DFT results

formula & space group & method & rise of pressure for each kelvin at fixed volume and 300 K by PBEsol [MPa/K] \\
\hline
Ag3F2 & C2/m & DFT (PBEsol) & 3.29 \\
lithium magnesium oxide Li$_{6}$Mg$_{4}$O$_{7}$ & #166 & DFT (PBEsol) & 5.17 \\
intermetallic Gd$_{2}$Ir$_{5}$Be$_{2}$Sn & #127 & DFT (PBEsol) & 5.03 \\
Li5CuS3 & P3m1 & DFT (PBEsol) & 3.58 \\
La1 O6 Sb1 Ti1 & #149 & DFT (PBEsol) & 2.48 \\
tungsten(IV) oxide & #4 & DFT (PBEsol) & 2.42 \\
lithium scandium cobalt silicide LiSc$_{2}$CoSi$_{2}$ & #189 & DFT (PBEsol) & 3.30 \\
rock-salt rubidium chloride & #225 & DFT (PBEsol) & 1.84 \\